BEEF-vdW run on AsGe5La8 (No. 82), neutral lanthanum monovacancy (V_La) (site 1 of 2), simulation box of 28 atoms finished: density of states within about 0.4 eV of the Fermi energy = 0.635 states/eV per atom
HSE06 run on IrMg2Zn2 (No. 15), (0 0 1) slab, t_film = 9.9 Å (remark: doubtful: it includes the strain energy of another functional's geometry) finished: surface formation energy = 1.21 J/m²
sX-LDA run on AlInMgTe4 (No. 40) finished: CBM effective mass = 0.18 m₀
GGA-PBEsol run on AlCaF6In (No. 149), neutral copper interstitial (Cu_i), simulation box of 27 atoms finished: total magnetization of the cell = 1 μB, maximum spin magnetic moment on a single atom = 0.180 μB
HSE06 run on CrCu3Pd3 (No. 176) (remark: not the ground state; doubtful: it includes the strain energy of another functional's geometry) finished: ΔH_f = -0.11 eV atom⁻¹
r²SCAN run on C5Ta3TiV (No. 107), (1 1 0) slab, t_film = 6.6 Å finished: ⟨d_NN⟩ = 2.111 angstrom, film thickness t from the outermost nuclear positions = 4.552 angstrom, shortest interatomic distance = 1.952 angstrom
r²SCAN run on α-sodium cobalt oxide, (11-20) slab, t_film = 4.3 Å (remark: doubtful: the run may have ended in a false, metastable or unconverged electronic or spin state) finished: surface formation energy = 1.68 J/m²
TASK run on As3S6Sc (No. 11), substitutional cadmium on the arsenic site (Cd_As) (site 1 of 3), site fraction 1/12 finished: theoretical largest energy gap near the Fermi level = 1.258 eV, theoretical electronic gap between occupied and empty levels = 0.000 eV